Simulation summary

When BaBeS4 (space group P21/c) is calculated with PBE, the mean bond length between the Ba site and its 6 nearest neighbours is 3.124 Å.
When ordered NbSSe0.5Te0.5 (space group P3m1, No. 156) (ordering with P3m1 symmetry, 27% of pairs unlike) is calculated with PBE+D3(BJ), the cell volume per atom is 21 Å^3/atom.
We ran r2SCAN+D3(BJ) on PbSnI6 (space group R3, No. 146) (-1.6% axial strain in the [11-20] direction) and found that its mean transverse strain ε_trans is 0.494 %.
We ran GLLB-SC on SnHfS4 (space group P3m1, No. 156) and found that its average electron effective mass is 0.58 m_0.
We ran r²SCAN on Ga4N3P (space group P3m1, No. 156) and found that its cell volume per atom is 13 Å^3/atom.
When CdZnGe2O6 (space group R3) is calculated with PBEsol, the average electron effective mass is 0.21 m_0.
When LiMn2Ge3O9 (space group P-1) is calculated with PBE+U, the net spin moment is 0.6 μB per atom.
When Cd2ZnS2Se (space group Cm, No. 8) is calculated with Stillinger-Weber (force field), the cell volume per atom is 24 Å^3/atom.
We ran PBEsol on HfZr2Nb2N5 (space group Cm, No. 8) (+3% axial strain in the [010] direction) (remark: doubtful) and found that its E_strained − E_unstrained is 11.66 meV per atom.
When hcp hafnium is calculated with PBEsol, the lattice constant a is 3.156 Å, the cell parameter along the c axis is 4.993 Å, the mass density is 13.76 g/cm3, the mean NN distance is 3.091 Å, the minimum first-shell distance around Hf is 3.091 Å and the maximum first-shell bond length around hafnium is 3.156 Å. Measurements on it find a = 3.197, c = 5.057 Å (alpha, close-packed hexagonal) and a density of 13.28 g/cm³ (hexagonal, 293 K).
We ran PBE on CoS2 (space group Pa-3) and found that its electronic density of states near the Fermi level (within about 0.4 eV) is 0.523 states/eV per atom, its spin polarization near the Fermi level is 34.80 % and its max. atomic spin moment ms is 0.777 Bohr magnetons. Experimentally, it has an ordered moment of 0.9 μB (pyrite type, for Co, neutron diffraction and NMR).
When ordered Hf0.75Ti0.25N (space group I4/mmm, No. 139) (biaxial ε∥ = -1.2%, (001) plane) is calculated with optB88-vdW, the electronic density of states near the Fermi level (within about 0.2 eV) is 0.350 states/eV per atom.
When an atomically thin sheet of HfWSe2Te2 is calculated with HSE03 (remark: doubtful: this k-mesh is coarse for a metal), the workfunction is 5.0 eV.
We ran MACE-MPA-0 (machine-learned potential) on Cs2BaPbCl6 (space group P4/mmm, No. 123) (under 2 GPa) and found that its cell volume per atom is 38 Å^3/atom.
We ran PBEsol on AuSn8Sb (space group C222, No. 21) and found that its cell volume per atom is 27 Å^3/atom.
We ran WC on ordered Na0.5K0.5NbO3 (space group R3, No. 146) and found that its formation energy per atom is -2.6 eV per atom.